AlH3Cl* dissociation to AlH2Cl* + H* at the (110) surface of molybdenum was studied in harmonic transition-state theory on r2SCAN+rVV10//rev-vdW-DF2 (remark: the same calculation in rev-vdW-DF2 missed its lab check on barriers; the program warned about an electronic state; the barrier may be too low, as DFT didn't follow the whole path), where its log₁₀(k_−1/s⁻¹), reverse step, per site with θ = 1 for each reacting adsorbate, T = 300 °C equals 4.0.